AgHg₂GaTe₄ [I4̄2m], temperature: 300, mass of: Hg, mass: 107.9; Boltzmann equation in r2SCAN+rVV10, with Hg's mass set to 107.9; relative coherence contribution to the lattice thermal conductivity at room temperature (BTE, r2SCAN, one element's mass changed): 16.30 %; relative weight of four-phonon processes in the scattering of heat-conducting phonons at room temperature after changing the mass of one atomic species (r2SCAN Boltzmann transport): 37.7 %; Λ50 at room temperature (phonon BTE, r2SCAN, mass of one element changed): 10.8 nm; lattice thermal conductivity along the a axis at room temperature from the Boltzmann transport equation in r2SCAN with the atomic mass of one element changed: 0.74 W/m·K; b-axis lattice thermal conductivity at room temperature (BTE, r2SCAN) with the atomic mass of one element changed: 0.74 W/m·K; lattice thermal conductivity along the c axis at room temperature (BTE, r2SCAN, one element's mass modified): 0.64 W/m·K
Bi₄SnTe₇ [P3̄m1], temperature: 300, mass of: Sn, mass: 72.6; Boltzmann equation in r2SCAN+rVV10, with Sn's mass set to 72.6; relative coherence contribution to the lattice thermal conductivity at room temperature (BTE, r2SCAN, one element's mass changed): 13.50 %; relative weight of four-phonon processes in the scattering of heat-conducting phonons at room temperature after changing the mass of one atomic species (r2SCAN Boltzmann transport): 8.3 %; Λ50 at room temperature (phonon BTE, r2SCAN, mass of one element changed): 22.4 nm; lattice thermal conductivity along the a axis at room temperature from the Boltzmann transport equation in r2SCAN with the atomic mass of one element changed: 1.70 W/m·K; b-axis lattice thermal conductivity at room temperature (BTE, r2SCAN) with the atomic mass of one element changed: 1.70 W/m·K; lattice thermal conductivity along the c axis at room temperature (BTE, r2SCAN, one element's mass modified): 0.56 W/m·K
KDyCdTe₃ [Cmcm], temperature: 300, mass of: K, mass: 132.9; Boltzmann equation in r2SCAN+rVV10, with K's mass set to 132.9; relative coherence contribution to the lattice thermal conductivity at room temperature (BTE, r2SCAN, one element's mass changed): 10.83 %; relative weight of four-phonon processes in the scattering of heat-conducting phonons at room temperature after changing the mass of one atomic species (r2SCAN Boltzmann transport): 19.1 %; Λ50 at room temperature (phonon BTE, r2SCAN, mass of one element changed): 8.2 nm; lattice thermal conductivity along the a axis at room temperature from the Boltzmann transport equation in r2SCAN with the atomic mass of one element changed: 1.20 W/m·K; b-axis lattice thermal conductivity at room temperature (BTE, r2SCAN) with the atomic mass of one element changed: 0.37 W/m·K; lattice thermal conductivity along the c axis at room temperature (BTE, r2SCAN, one element's mass modified): 0.61 W/m·K
β-LaSc3(BO3)4 [R32], temperature: 300, mass of: La, mass: 45.0; Boltzmann equation in r2SCAN, with La's mass set to 45; relative coherence contribution to the lattice thermal conductivity at room temperature (BTE, r2SCAN, one element's mass changed): 19.84 %; relative weight of four-phonon processes in the scattering of heat-conducting phonons at room temperature after changing the mass of one atomic species (r2SCAN Boltzmann transport): 24.6 %; Λ50 at room temperature (phonon BTE, r2SCAN, mass of one element changed): 6.2 nm; lattice thermal conductivity along the a axis at room temperature from the Boltzmann transport equation in r2SCAN with the atomic mass of one element changed: 3.61 W/m·K; b-axis lattice thermal conductivity at room temperature (BTE, r2SCAN) with the atomic mass of one element changed: 3.61 W/m·K; lattice thermal conductivity along the c axis at room temperature (BTE, r2SCAN, one element's mass modified): 3.50 W/m·K
CdIn₄P₄S [R3m], temperature: 300, grain: 20, mass of: Cd, mass: 65.4; Boltzmann equation in r2SCAN+rVV10, with Cd's mass set to 65.4; relative coherence contribution to the lattice thermal conductivity at room temperature (BTE, r2SCAN, one element's mass changed): 0.44 %; relative weight of four-phonon processes in the scattering of heat-conducting phonons at room temperature after changing the mass of one atomic species (r2SCAN Boltzmann transport): 27.3 %; Λ50 at room temperature (phonon BTE, r2SCAN, mass of one element changed): 370.2 nm; lattice thermal conductivity along the a axis at room temperature from the Boltzmann transport equation in r2SCAN with the atomic mass of one element changed: 29.26 W/m·K; b-axis lattice thermal conductivity at room temperature (BTE, r2SCAN) with the atomic mass of one element changed: 29.26 W/m·K; lattice thermal conductivity along the c axis at room temperature (BTE, r2SCAN, one element's mass modified): 23.41 W/m·K
alpha-trizinc divanadate, temperature: 300, mass of: Zn, mass: 24.3; Boltzmann equation in r2SCAN, with Zn's mass set to 24.3; relative coherence contribution to the lattice thermal conductivity at room temperature (BTE, r2SCAN, one element's mass changed): 16.63 %; relative weight of four-phonon processes in the scattering of heat-conducting phonons at room temperature after changing the mass of one atomic species (r2SCAN Boltzmann transport): 7.5 %; Λ50 at room temperature (phonon BTE, r2SCAN, mass of one element changed): 25.2 nm; lattice thermal conductivity along the a axis at room temperature from the Boltzmann transport equation in r2SCAN with the atomic mass of one element changed: 3.93 W/m·K; b-axis lattice thermal conductivity at room temperature (BTE, r2SCAN) with the atomic mass of one element changed: 3.96 W/m·K; lattice thermal conductivity along the c axis at room temperature (BTE, r2SCAN, one element's mass modified): 5.40 W/m·K
Ga₂CS [I4̄2d], temperature: 300, mass of: Ga, mass: 27.0; Boltzmann equation in r2SCAN, with Ga's mass set to 27; relative coherence contribution to the lattice thermal conductivity at room temperature (BTE, r2SCAN, one element's mass changed): 0.59 %; relative weight of four-phonon processes in the scattering of heat-conducting phonons at room temperature after changing the mass of one atomic species (r2SCAN Boltzmann transport): 5.6 %; Λ50 at room temperature (phonon BTE, r2SCAN, mass of one element changed): 138.4 nm; lattice thermal conductivity along the a axis at room temperature from the Boltzmann transport equation in r2SCAN with the atomic mass of one element changed: 41.52 W/m·K; b-axis lattice thermal conductivity at room temperature (BTE, r2SCAN) with the atomic mass of one element changed: 41.52 W/m·K; lattice thermal conductivity along the c axis at room temperature (BTE, r2SCAN, one element's mass modified): 50.92 W/m·K
CdZn₄Se₅ [I4̄m2], temperature: 300, mass of: Cd, mass: 300.0; Boltzmann equation in r2SCAN, with Cd's mass set to 300; relative coherence contribution to the lattice thermal conductivity at room temperature (BTE, r2SCAN, one element's mass changed): 1.86 %; relative weight of four-phonon processes in the scattering of heat-conducting phonons at room temperature after changing the mass of one atomic species (r2SCAN Boltzmann transport): 15.6 %; Λ50 at room temperature (phonon BTE, r2SCAN, mass of one element changed): 51.6 nm; lattice thermal conductivity along the a axis at room temperature from the Boltzmann transport equation in r2SCAN with the atomic mass of one element changed: 6.59 W/m·K; b-axis lattice thermal conductivity at room temperature (BTE, r2SCAN) with the atomic mass of one element changed: 6.59 W/m·K; lattice thermal conductivity along the c axis at room temperature (BTE, r2SCAN, one element's mass modified): 3.22 W/m·K
LuAlO₃ (lutetium orthoaluminate) [Pnma], temperature: 300, mass of: Lu, mass: 40.0; Boltzmann equation in r2SCAN, with Lu's mass set to 40; relative coherence contribution to the lattice thermal conductivity at room temperature (BTE, r2SCAN, one element's mass changed): 5.00 %; relative weight of four-phonon processes in the scattering of heat-conducting phonons at room temperature after changing the mass of one atomic species (r2SCAN Boltzmann transport): 5.0 %; Λ50 at room temperature (phonon BTE, r2SCAN, mass of one element changed): 42.0 nm; lattice thermal conductivity along the a axis at room temperature from the Boltzmann transport equation in r2SCAN with the atomic mass of one element changed: 12.28 W/m·K; b-axis lattice thermal conductivity at room temperature (BTE, r2SCAN) with the atomic mass of one element changed: 14.44 W/m·K; lattice thermal conductivity along the c axis at room temperature (BTE, r2SCAN, one element's mass modified): 14.03 W/m·K
stannite CuZn₂InS₄ [I4̄2m], temperature: 300, mass of: S, mass: 30.0; Boltzmann equation in r2SCAN, with S's mass set to 30; relative coherence contribution to the lattice thermal conductivity at room temperature (BTE, r2SCAN, one element's mass changed): 1.26 %; relative weight of four-phonon processes in the scattering of heat-conducting phonons at room temperature after changing the mass of one atomic species (r2SCAN Boltzmann transport): 17.4 %; Λ50 at room temperature (phonon BTE, r2SCAN, mass of one element changed): 226.5 nm; lattice thermal conductivity along the a axis at room temperature from the Boltzmann transport equation in r2SCAN with the atomic mass of one element changed: 13.67 W/m·K; b-axis lattice thermal conductivity at room temperature (BTE, r2SCAN) with the atomic mass of one element changed: 13.67 W/m·K; lattice thermal conductivity along the c axis at room temperature (BTE, r2SCAN, one element's mass modified): 13.60 W/m·K
Ca₂ZnO₃ [Cmc2₁], temperature: 300, mass of: Zn, mass: 200.0; Boltzmann equation in r2SCAN, with Zn's mass set to 200; relative coherence contribution to the lattice thermal conductivity at room temperature (BTE, r2SCAN, one element's mass changed): 3.70 %; relative weight of four-phonon processes in the scattering of heat-conducting phonons at room temperature after changing the mass of one atomic species (r2SCAN Boltzmann transport): 5.3 %; Λ50 at room temperature (phonon BTE, r2SCAN, mass of one element changed): 66.3 nm; lattice thermal conductivity along the a axis at room temperature from the Boltzmann transport equation in r2SCAN with the atomic mass of one element changed: 5.93 W/m·K; b-axis lattice thermal conductivity at room temperature (BTE, r2SCAN) with the atomic mass of one element changed: 6.10 W/m·K; lattice thermal conductivity along the c axis at room temperature (BTE, r2SCAN, one element's mass modified): 12.66 W/m·K
In2TiO5 [Pnma], temperature: 300, grain: 20, mass of: In, mass: 45.0; Boltzmann equation in r2SCAN, with In's mass set to 45; relative coherence contribution to the lattice thermal conductivity at room temperature (BTE, r2SCAN, one element's mass changed): 18.31 %; relative weight of four-phonon processes in the scattering of heat-conducting phonons at room temperature after changing the mass of one atomic species (r2SCAN Boltzmann transport): 6.1 %; Λ50 at room temperature (phonon BTE, r2SCAN, mass of one element changed): 36.1 nm; lattice thermal conductivity along the a axis at room temperature from the Boltzmann transport equation in r2SCAN with the atomic mass of one element changed: 5.69 W/m·K; b-axis lattice thermal conductivity at room temperature (BTE, r2SCAN) with the atomic mass of one element changed: 7.18 W/m·K; lattice thermal conductivity along the c axis at room temperature (BTE, r2SCAN, one element's mass modified): 5.38 W/m·K
ZnAl₂GeN₄ [Pmn2₁], temperature: 300, mass of: Al, mass: 69.0; Boltzmann equation in r2SCAN, with Al's mass set to 69; relative coherence contribution to the lattice thermal conductivity at room temperature (BTE, r2SCAN, one element's mass changed): 0.20 %; relative weight of four-phonon processes in the scattering of heat-conducting phonons at room temperature after changing the mass of one atomic species (r2SCAN Boltzmann transport): 3.2 %; Λ50 at room temperature (phonon BTE, r2SCAN, mass of one element changed): 556.0 nm; lattice thermal conductivity along the a axis at room temperature from the Boltzmann transport equation in r2SCAN with the atomic mass of one element changed: 91.34 W/m·K; b-axis lattice thermal conductivity at room temperature (BTE, r2SCAN) with the atomic mass of one element changed: 91.79 W/m·K; lattice thermal conductivity along the c axis at room temperature (BTE, r2SCAN, one element's mass modified): 101.88 W/m·K
Al₆Ge₅ [R3̄c], temperature: 300, mass of: Al, mass: 72.6; Boltzmann equation in r2SCAN, with Al's mass set to 72.6; relative coherence contribution to the lattice thermal conductivity at room temperature (BTE, r2SCAN, one element's mass changed): 6.00 %; relative weight of four-phonon processes in the scattering of heat-conducting phonons at room temperature after changing the mass of one atomic species (r2SCAN Boltzmann transport): 10.0 %; Λ50 at room temperature (phonon BTE, r2SCAN, mass of one element changed): 143.3 nm; lattice thermal conductivity along the a axis at room temperature from the Boltzmann transport equation in r2SCAN with the atomic mass of one element changed: 4.06 W/m·K; b-axis lattice thermal conductivity at room temperature (BTE, r2SCAN) with the atomic mass of one element changed: 4.06 W/m·K; lattice thermal conductivity along the c axis at room temperature (BTE, r2SCAN, one element's mass modified): 4.51 W/m·K
CuHg₂AlTe₄ [I4̄], temperature: 300, mass of: Hg, mass: 112.4; Boltzmann equation in r2SCAN+rVV10, with Hg's mass set to 112.4; relative coherence contribution to the lattice thermal conductivity at room temperature (BTE, r2SCAN, one element's mass changed): 6.00 %; relative weight of four-phonon processes in the scattering of heat-conducting phonons at room temperature after changing the mass of one atomic species (r2SCAN Boltzmann transport): 32.0 %; Λ50 at room temperature (phonon BTE, r2SCAN, mass of one element changed): 64.9 nm; lattice thermal conductivity along the a axis at room temperature from the Boltzmann transport equation in r2SCAN with the atomic mass of one element changed: 1.55 W/m·K; b-axis lattice thermal conductivity at room temperature (BTE, r2SCAN) with the atomic mass of one element changed: 1.55 W/m·K; lattice thermal conductivity along the c axis at room temperature (BTE, r2SCAN, one element's mass modified): 1.58 W/m·K
BaMgF4 [Cmc21], temperature: 300, mass of: Ba, mass: 40.1; Boltzmann equation in r2SCAN, with Ba's mass set to 40.1; relative coherence contribution to the lattice thermal conductivity at room temperature (BTE, r2SCAN, one element's mass changed): 29.57 %; relative weight of four-phonon processes in the scattering of heat-conducting phonons at room temperature after changing the mass of one atomic species (r2SCAN Boltzmann transport): 17.7 %; Λ50 at room temperature (phonon BTE, r2SCAN, mass of one element changed): 9.0 nm; lattice thermal conductivity along the a axis at room temperature from the Boltzmann transport equation in r2SCAN with the atomic mass of one element changed: 2.71 W/m·K; b-axis lattice thermal conductivity at room temperature (BTE, r2SCAN) with the atomic mass of one element changed: 1.60 W/m·K; lattice thermal conductivity along the c axis at room temperature (BTE, r2SCAN, one element's mass modified): 2.36 W/m·K
KNdO₂ [R3̄m], temperature: 300, mass of: K, mass: 85.5; Boltzmann equation in r2SCAN, with K's mass set to 85.5; relative coherence contribution to the lattice thermal conductivity at room temperature (BTE, r2SCAN, one element's mass changed): 2.40 %; relative weight of four-phonon processes in the scattering of heat-conducting phonons at room temperature after changing the mass of one atomic species (r2SCAN Boltzmann transport): 13.8 %; Λ50 at room temperature (phonon BTE, r2SCAN, mass of one element changed): 14.2 nm; lattice thermal conductivity along the a axis at room temperature from the Boltzmann transport equation in r2SCAN with the atomic mass of one element changed: 7.69 W/m·K; b-axis lattice thermal conductivity at room temperature (BTE, r2SCAN) with the atomic mass of one element changed: 7.69 W/m·K; lattice thermal conductivity along the c axis at room temperature (BTE, r2SCAN, one element's mass modified): 3.37 W/m·K
chalcopyrite ZnSiP2 [I-42d], temperature: 300, mass of: Si, mass: 72.6; Boltzmann equation in r2SCAN, with Si's mass set to 72.6; relative coherence contribution to the lattice thermal conductivity at room temperature (BTE, r2SCAN, one element's mass changed): 0.42 %; relative weight of four-phonon processes in the scattering of heat-conducting phonons at room temperature after changing the mass of one atomic species (r2SCAN Boltzmann transport): 7.4 %; Λ50 at room temperature (phonon BTE, r2SCAN, mass of one element changed): 540.0 nm; lattice thermal conductivity along the a axis at room temperature from the Boltzmann transport equation in r2SCAN with the atomic mass of one element changed: 41.47 W/m·K; b-axis lattice thermal conductivity at room temperature (BTE, r2SCAN) with the atomic mass of one element changed: 41.47 W/m·K; lattice thermal conductivity along the c axis at room temperature (BTE, r2SCAN, one element's mass modified): 42.43 W/m·K
HgZnSeS [R3m], temperature: 300, mass of: Hg, mass: 112.4; Boltzmann equation in r2SCAN+rVV10, with Hg's mass set to 112.4; relative coherence contribution to the lattice thermal conductivity at room temperature (BTE, r2SCAN, one element's mass changed): 5.00 %; relative weight of four-phonon processes in the scattering of heat-conducting phonons at room temperature after changing the mass of one atomic species (r2SCAN Boltzmann transport): 37.0 %; Λ50 at room temperature (phonon BTE, r2SCAN, mass of one element changed): 9.3 nm; lattice thermal conductivity along the a axis at room temperature from the Boltzmann transport equation in r2SCAN with the atomic mass of one element changed: 2.02 W/m·K; b-axis lattice thermal conductivity at room temperature (BTE, r2SCAN) with the atomic mass of one element changed: 2.02 W/m·K; lattice thermal conductivity along the c axis at room temperature (BTE, r2SCAN, one element's mass modified): 1.31 W/m·K
Cd₃ZnS₄ [I4̄2m], temperature: 300, mass of: S, mass: 79.0; Boltzmann equation in r2SCAN+rVV10, with S's mass set to 79; relative coherence contribution to the lattice thermal conductivity at room temperature (BTE, r2SCAN, one element's mass changed): 1.97 %; relative weight of four-phonon processes in the scattering of heat-conducting phonons at room temperature after changing the mass of one atomic species (r2SCAN Boltzmann transport): 20.6 %; Λ50 at room temperature (phonon BTE, r2SCAN, mass of one element changed): 124.6 nm; lattice thermal conductivity along the a axis at room temperature from the Boltzmann transport equation in r2SCAN with the atomic mass of one element changed: 6.15 W/m·K; b-axis lattice thermal conductivity at room temperature (BTE, r2SCAN) with the atomic mass of one element changed: 6.15 W/m·K; lattice thermal conductivity along the c axis at room temperature (BTE, r2SCAN, one element's mass modified): 5.62 W/m·K
Y₂O₂Se (yttrium oxyselenide) [P3̄m1], temperature: 300, mass of: Se, mass: 32.1; Boltzmann equation in r2SCAN, with Se's mass set to 32.1; relative coherence contribution to the lattice thermal conductivity at room temperature (BTE, r2SCAN, one element's mass changed): 0.87 %; relative weight of four-phonon processes in the scattering of heat-conducting phonons at room temperature after changing the mass of one atomic species (r2SCAN Boltzmann transport): 3.3 %; Λ50 at room temperature (phonon BTE, r2SCAN, mass of one element changed): 53.8 nm; lattice thermal conductivity along the a axis at room temperature from the Boltzmann transport equation in r2SCAN with the atomic mass of one element changed: 15.51 W/m·K; b-axis lattice thermal conductivity at room temperature (BTE, r2SCAN) with the atomic mass of one element changed: 15.51 W/m·K; lattice thermal conductivity along the c axis at room temperature (BTE, r2SCAN, one element's mass modified): 11.46 W/m·K
Ca2NCl [R-3m], temperature: 300, grain: 20, mass of: Cl, mass: 111.2; Boltzmann equation in r2SCAN, with Cl's mass set to 111.2; relative coherence contribution to the lattice thermal conductivity at room temperature (BTE, r2SCAN, one element's mass changed): 2.61 %; relative weight of four-phonon processes in the scattering of heat-conducting phonons at room temperature after changing the mass of one atomic species (r2SCAN Boltzmann transport): 9.1 %; Λ50 at room temperature (phonon BTE, r2SCAN, mass of one element changed): 12.2 nm; lattice thermal conductivity along the a axis at room temperature from the Boltzmann transport equation in r2SCAN with the atomic mass of one element changed: 6.08 W/m·K; b-axis lattice thermal conductivity at room temperature (BTE, r2SCAN) with the atomic mass of one element changed: 6.08 W/m·K; lattice thermal conductivity along the c axis at room temperature (BTE, r2SCAN, one element's mass modified): 3.65 W/m·K
Sc2UO6 [P-31m], temperature: 300, mass of: U, mass: 53.9; Boltzmann equation in r2SCAN, with U's mass set to 53.9; relative coherence contribution to the lattice thermal conductivity at room temperature (BTE, r2SCAN, one element's mass changed): 4.90 %; relative weight of four-phonon processes in the scattering of heat-conducting phonons at room temperature after changing the mass of one atomic species (r2SCAN Boltzmann transport): 4.7 %; Λ50 at room temperature (phonon BTE, r2SCAN, mass of one element changed): 26.3 nm; lattice thermal conductivity along the a axis at room temperature from the Boltzmann transport equation in r2SCAN with the atomic mass of one element changed: 12.27 W/m·K; b-axis lattice thermal conductivity at room temperature (BTE, r2SCAN) with the atomic mass of one element changed: 12.27 W/m·K; lattice thermal conductivity along the c axis at room temperature (BTE, r2SCAN, one element's mass modified): 12.92 W/m·K
Li₂ZnSiTe₄ [I4̄2m], temperature: 300, mass of: Li, mass: 63.5; Boltzmann equation in r2SCAN, with Li's mass set to 63.5; relative coherence contribution to the lattice thermal conductivity at room temperature (BTE, r2SCAN, one element's mass changed): 2.50 %; relative weight of four-phonon processes in the scattering of heat-conducting phonons at room temperature after changing the mass of one atomic species (r2SCAN Boltzmann transport): 14.6 %; Λ50 at room temperature (phonon BTE, r2SCAN, mass of one element changed): 54.6 nm; lattice thermal conductivity along the a axis at room temperature from the Boltzmann transport equation in r2SCAN with the atomic mass of one element changed: 4.09 W/m·K; b-axis lattice thermal conductivity at room temperature (BTE, r2SCAN) with the atomic mass of one element changed: 4.09 W/m·K; lattice thermal conductivity along the c axis at room temperature (BTE, r2SCAN, one element's mass modified): 2.08 W/m·K
ErYAl2O6 [Pmc21], temperature: 300, mass of: Y, mass: 167.3; Boltzmann equation in r2SCAN, with Y's mass set to 167.3; relative coherence contribution to the lattice thermal conductivity at room temperature (BTE, r2SCAN, one element's mass changed): 5.33 %; relative weight of four-phonon processes in the scattering of heat-conducting phonons at room temperature after changing the mass of one atomic species (r2SCAN Boltzmann transport): 4.4 %; Λ50 at room temperature (phonon BTE, r2SCAN, mass of one element changed): 94.1 nm; lattice thermal conductivity along the a axis at room temperature from the Boltzmann transport equation in r2SCAN with the atomic mass of one element changed: 12.07 W/m·K; b-axis lattice thermal conductivity at room temperature (BTE, r2SCAN) with the atomic mass of one element changed: 11.45 W/m·K; lattice thermal conductivity along the c axis at room temperature (BTE, r2SCAN, one element's mass modified): 9.47 W/m·K
LiYSiO₄ [P2₁/c], temperature: 300, mass of: Li, mass: 39.0; Boltzmann equation in r2SCAN, with Li's mass set to 39; relative coherence contribution to the lattice thermal conductivity at room temperature (BTE, r2SCAN, one element's mass changed): 8.97 %; relative weight of four-phonon processes in the scattering of heat-conducting phonons at room temperature after changing the mass of one atomic species (r2SCAN Boltzmann transport): 6.8 %; Λ50 at room temperature (phonon BTE, r2SCAN, mass of one element changed): 41.9 nm; lattice thermal conductivity along the a axis at room temperature from the Boltzmann transport equation in r2SCAN with the atomic mass of one element changed: 5.23 W/m·K; b-axis lattice thermal conductivity at room temperature (BTE, r2SCAN) with the atomic mass of one element changed: 5.07 W/m·K; lattice thermal conductivity along the c axis at room temperature (BTE, r2SCAN, one element's mass modified): 4.24 W/m·K
SrNb₄O₁₀ [P1], temperature: 300, mass of: Nb, mass: 180.9; Boltzmann equation in r2SCAN, with Nb's mass set to 180.9; relative coherence contribution to the lattice thermal conductivity at room temperature (BTE, r2SCAN, one element's mass changed): 11.80 %; relative weight of four-phonon processes in the scattering of heat-conducting phonons at room temperature after changing the mass of one atomic species (r2SCAN Boltzmann transport): 3.5 %; Λ50 at room temperature (phonon BTE, r2SCAN, mass of one element changed): 33.0 nm; lattice thermal conductivity along the a axis at room temperature from the Boltzmann transport equation in r2SCAN with the atomic mass of one element changed: 3.77 W/m·K; b-axis lattice thermal conductivity at room temperature (BTE, r2SCAN) with the atomic mass of one element changed: 3.69 W/m·K; lattice thermal conductivity along the c axis at room temperature (BTE, r2SCAN, one element's mass modified): 2.57 W/m·K
zinc-blende MgSe [F-43m], temperature: 300, mass of: Mg, mass: 65.4; Boltzmann equation in r2SCAN, with Mg's mass set to 65.4; relative coherence contribution to the lattice thermal conductivity at room temperature (BTE, r2SCAN, one element's mass changed): 1.00 %; relative weight of four-phonon processes in the scattering of heat-conducting phonons at room temperature after changing the mass of one atomic species (r2SCAN Boltzmann transport): 13.0 %; Λ50 at room temperature (phonon BTE, r2SCAN, mass of one element changed): 59.8 nm; lattice thermal conductivity along the a axis at room temperature from the Boltzmann transport equation in r2SCAN with the atomic mass of one element changed: 17.91 W/m·K; b-axis lattice thermal conductivity at room temperature (BTE, r2SCAN) with the atomic mass of one element changed: 17.91 W/m·K; lattice thermal conductivity along the c axis at room temperature (BTE, r2SCAN, one element's mass modified): 17.91 W/m·K
CdBe4Te5 [I-4], temperature: 300, mass of: Cd, mass: 9.0; Boltzmann equation in r2SCAN+rVV10, with Cd's mass set to 9; relative coherence contribution to the lattice thermal conductivity at room temperature (BTE, r2SCAN, one element's mass changed): 0.44 %; relative weight of four-phonon processes in the scattering of heat-conducting phonons at room temperature after changing the mass of one atomic species (r2SCAN Boltzmann transport): 9.1 %; Λ50 at room temperature (phonon BTE, r2SCAN, mass of one element changed): 122.9 nm; lattice thermal conductivity along the a axis at room temperature from the Boltzmann transport equation in r2SCAN with the atomic mass of one element changed: 24.10 W/m·K; b-axis lattice thermal conductivity at room temperature (BTE, r2SCAN) with the atomic mass of one element changed: 24.10 W/m·K; lattice thermal conductivity along the c axis at room temperature (BTE, r2SCAN, one element's mass modified): 24.03 W/m·K
DyWB₄ [Pbam], temperature: 300, mass of: W, mass: 96.0; Boltzmann equation in r2SCAN, with W's mass set to 96; relative coherence contribution to the lattice thermal conductivity at room temperature (BTE, r2SCAN, one element's mass changed): 0.76 %; relative weight of four-phonon processes in the scattering of heat-conducting phonons at room temperature after changing the mass of one atomic species (r2SCAN Boltzmann transport): 1.3 %; Λ50 at room temperature (phonon BTE, r2SCAN, mass of one element changed): 308.3 nm; lattice thermal conductivity along the a axis at room temperature from the Boltzmann transport equation in r2SCAN with the atomic mass of one element changed: 31.08 W/m·K; b-axis lattice thermal conductivity at room temperature (BTE, r2SCAN) with the atomic mass of one element changed: 29.21 W/m·K; lattice thermal conductivity along the c axis at room temperature (BTE, r2SCAN, one element's mass modified): 38.51 W/m·K
MgSnAsP [I2₁2₁2₁], temperature: 300, mass of: As, mass: 31.0; Boltzmann equation in r2SCAN, with As's mass set to 31; relative coherence contribution to the lattice thermal conductivity at room temperature (BTE, r2SCAN, one element's mass changed): 0.61 %; relative weight of four-phonon processes in the scattering of heat-conducting phonons at room temperature after changing the mass of one atomic species (r2SCAN Boltzmann transport): 8.5 %; Λ50 at room temperature (phonon BTE, r2SCAN, mass of one element changed): 242.4 nm; lattice thermal conductivity along the a axis at room temperature from the Boltzmann transport equation in r2SCAN with the atomic mass of one element changed: 15.34 W/m·K; b-axis lattice thermal conductivity at room temperature (BTE, r2SCAN) with the atomic mass of one element changed: 16.16 W/m·K; lattice thermal conductivity along the c axis at room temperature (BTE, r2SCAN, one element's mass modified): 17.76 W/m·K
iridarsenite (IrAs2) [P21/c], temperature: 300, mass of: Ir, mass: 74.9; Boltzmann equation in r2SCAN, with Ir's mass set to 74.9; relative coherence contribution to the lattice thermal conductivity at room temperature (BTE, r2SCAN, one element's mass changed): 0.25 %; relative weight of four-phonon processes in the scattering of heat-conducting phonons at room temperature after changing the mass of one atomic species (r2SCAN Boltzmann transport): 4.2 %; Λ50 at room temperature (phonon BTE, r2SCAN, mass of one element changed): 105.3 nm; lattice thermal conductivity along the a axis at room temperature from the Boltzmann transport equation in r2SCAN with the atomic mass of one element changed: 38.72 W/m·K; b-axis lattice thermal conductivity at room temperature (BTE, r2SCAN) with the atomic mass of one element changed: 43.88 W/m·K; lattice thermal conductivity along the c axis at room temperature (BTE, r2SCAN, one element's mass modified): 42.16 W/m·K